First-principles data

## C<sub>10</sub>H<sub>14</sub>O<sub>4</sub>Pt (P-1), under 4 GPa
optB88-vdW results
remark: doubtful
mean electron mass: 2.34 m_e

## Ca1 O6 Pd2 Sr1 (Amm2), uniaxial strain ε = -1.6% along [010]
r2SCAN results
remark: doubtful
mean electron mass: 1.42 m_e